Computed values

## Ca4 Li3 Na1 Sn4 Tl4 (No. 215)
r²SCAN+D3(BJ)-ATM results
energy of mixing ΔE_mix (reference states: NaCaTlSn and LiCaTlSn, both in space group F-43m): 1.272 meV/atom

## NaLiCa2Tl2Sn2 (P-4m2)
sX-LDA results
remark: doubtful: it includes the strain energy of another functional's geometry
energy of mixing ΔE_mix (reference states: NaCaTlSn and LiCaTlSn, both in space group F-43m): -1.988 meV/atom